Simulation summary

1. monoclinic hafnium oxide, hafnium-site aluminum adjacent to hafnium-site tungsten, charge -1, spin 1, about C1 symmetry, nucleus: Hf with 7 O at 2.03 to 2.27 Å, 3.3 Å from the atom with the most spin: HSE06 (remark: hardly checked against measurements for such a metal; the isotropic part lacks core polarization) isotropic hyperfine coupling constant of ¹⁷⁷Hf 4.80 MHz, axial part (A∥ − A_iso)/2 of the ¹⁷⁷Hf hyperfine tensor 0.23 MHz